Task: estimate the DFT (r2SCAN) result for Ir5Si4 [P4/m].
Answer: density ρ 14.42 g cm⁻³, decomposition energy (negative if stable) 271 meV atom⁻¹, atomization energy per atom 6.46 eV/atom and density of states at the Fermi level 0.30 per eV per atom

Task: estimate the DFT (r2SCAN) result for the (331) surface of Mn2TaGa [Fm-3m].
Answer: surface energy per unit area 2.01 J/m²

Task: estimate the hybrid DFT (HSE06) result for K2MoO4 [C2/m].
Answer: theoretical minimum direct band gap 6.02 eV and theoretical E_g (with SOC) 5.87 eV

Q: What does hybrid DFT (HSE06) give for Al4Si3O12 [P-1]?
A: The theoretical energy gap is 7.32 eV.

Q: What does DFT-LDA give for Ir3PtSn4 [Pmn2_1]?
A: The modulus of rigidity is 60 GPa and the tensile modulus is 163 GPa.

Task: estimate the r2SCAN+rVV10 result for NaSrSc2Zn6 [R3m].
Answer: modulus of rigidity 21 GPa and tensile modulus 52 GPa

Task: estimate the r2SCAN+rVV10 result for Nb3WS8 [Pm].
Answer: ΔH_f -1.11 eV/atom

Task: estimate the r2SCAN+rVV10 result for a neutral Se vacancy in Ca4Cd2As2Se3 [P-3m1].
Answer: change in total supercell magnetisation on introducing a vacancy 0.00 μB

Task: estimate the DFT (r2SCAN) result for CaMn2Ga2C [P4/mmm].
Answer: modulus of rigidity 67 GPa and tensile modulus 164 GPa

Q: What does hybrid DFT (HSE06) give for In2Cr3O12 [P2_13]?
A: The theoretical energy gap is 3.99 eV.

Q: What does DFT (r2SCAN) give for Ba3Ag8 [Immm]?
A: The density ρ is 6.93 g cm⁻³, the decomposition energy (negative if stable) is 21 meV atom⁻¹, the atomization energy per atom is 2.86 eV/atom and the density of states at the Fermi level is 0.39 per eV per atom.

Q: What does HSE06+D3 give for CsGaAlAsTe2 [P222_1]?
A: The theoretical energy gap is 1.66 eV.

Q: What does DFT (r2SCAN) give for ordered ZrIn0.25Ga2.75 [I4/mmm]?
A: The compression modulus is 101 GPa.

Q: What does r2SCAN+rVV10 give for Mg2ZrN2 [P-3m1]?
A: The formation energy E_f of the most favorable swap defect between two different elements is 0.65 eV.

Q: What does r2SCAN+rVV10 give for the (101) surface of MgCdHfS4 [Imma]?
A: The surface energy per unit area is 0.67 J/m².

Task: estimate the r2SCAN+rVV10 result for PbI2 [Pnnm].
Answer: ΔH_f -0.69 eV/atom
Measurements on PbI2 (CdI2 type, P-3m1) find a formation enthalpy of -41.85 kcal/mol (298 K).

Q: What does DFT (r2SCAN) give for LaNi3In2 [P6/mmm]?
A: The ΔH_f is -0.31 eV/atom.

Task: estimate the hybrid DFT (HSE06) result for ZnInSnN3 [C222].
Answer: theoretical energy gap 0.91 eV

Q: What does r2SCAN+rVV10 give for CdIn2SnP4 [I-4]?
A: The ΔH_f is -0.25 eV/atom.

Q: What does r2SCAN+rVV10 give for CsTi3O6 [Immm]?
A: The ΔH_f is -3.17 eV/atom.

Q: What does DFT (r2SCAN) give for the (0001) face of LiCr4N5 [R-3m]?
A: The surface energy per unit area is 1.04 J/m².

Q: What does DFT (r2SCAN) give for Nd2Ni8B2H [Cmm2]?
A: The ΔH_f is -0.39 eV/atom.

Q: What does DFT (PBEsol) give for RaIrGa4 [Pmma]?
A: The density ρ is 8.99 g cm⁻³ and the density of states at the Fermi level is 0.35 per eV per atom.

Q: What does DFT (r2SCAN) give for LiMgHf2B5 [R-3m]?
A: The ΔH_f is -0.76 eV/atom.